First-principles data

Sr4Zr3PbO12 (No. 229); r²SCAN+rVV10; E_f -3.2 eV/atom
Sr2BiNbO6 (No. 148); DFT (PBEsol); E_f -2.5 eV/atom
Ti3MoCuNi (No. 139); DFT (LDA) (remark: doubtful: it includes the strain energy of another functional's geometry); E_f -0.2 eV/atom
MgTi2Pd3 (No. 123); DFT (r2SCAN); E_f -0.6 eV/atom
CsAcF4 (P4/mmm); rSCAN; E_f -4.0 eV/atom
WNi (No. 123); OFR2; E_f 0.1 eV/atom
Ba2TlO3Br (No. 129); MACE-MPA-0+D3(BJ) (machine-learned potential); E_f -2.1 eV/atom
ZrAuIn (No. 63); DFT (r2SCAN); E_f -0.5 eV/atom
Sc2MnAgC (P4/mmm); MACE-MPA-0 (machine-learned potential); E_f -0.3 eV/atom
Rb3BiF6 (No. 146); DFT (r2SCAN); E_f -2.8 eV/atom
Li3Au3HF5 (Cm); hybrid DFT (HSE06); E_f -1.7 eV/atom
TiP2O6F2 (No. 164); SevenNet-l3i5+D3(BJ) (machine-learned potential); E_f -2.6 eV/atom
VNbN2 (No. 25); DFT (LDA) (remark: doubtful: it includes the strain energy of another functional's geometry); E_f -1.8 eV/atom
TaTiMoS6 (P3m1); DFT (PBEsol) (remark: doubtful: it includes the strain energy of another functional's geometry); E_f -1.2 eV/atom
Zr2CN4 (P-3m1); DFT (r2SCAN); E_f -1.3 eV/atom
In2AlNSb2 (No. 156); DFT (PBEsol); E_f 0.1 eV/atom
InAl3AsBi3 (R3m); PET-OMAD-S (machine-learned potential); E_f 0.0 eV/atom
Cd3HgS2Se2 (R3m); DFT (PBEsol); E_f -0.5 eV/atom
CdHg2SSe2 (Cmc21); PET-OMat-S (machine-learned potential); E_f -0.3 eV/atom
HfSi2C3 (No. 25); PET-MAD-S 1.6 (machine-learned potential); E_f -0.2 eV/atom
Sr2Pd3Ge (R-3m); rev-vdW-DF2; E_f -0.7 eV/atom
AgAcPb2Se4 (I4/mmm); r²SCAN+SOC; E_f -1.0 eV/atom
SrPtAs (No. 187); vdW-DF2; E_f -1.1 eV/atom
BaSrSb2O4Cl2 (No. 38); DFT (r2SCAN); E_f -2.3 eV/atom
strontium thiogallate (No. 97); DFT (PBEsol); E_f -1.2 eV/atom
RbKPdC2 (No. 156); DFT (PBEsol); E_f 0.1 eV/atom
Ag2ZnGa (No. 65); MACE-MPA-0 (machine-learned potential); E_f 0.0 eV/atom
HfTi3Si2C6 (No. 156); WC; E_f -0.1 eV/atom
PbZn3Te2Se2 (No. 35); PBEsol+D3; E_f -0.4 eV/atom
Sc3ZnS (No. 221); PET-OMAD-S (machine-learned potential); E_f -0.7 eV/atom
MgZn3Se2STe (No. 6); DFT (r2SCAN); E_f -0.9 eV/atom
CdGa2HfO6 (No. 164); SevenNet-l3i5+D3(BJ) (machine-learned potential); E_f -2.1 eV/atom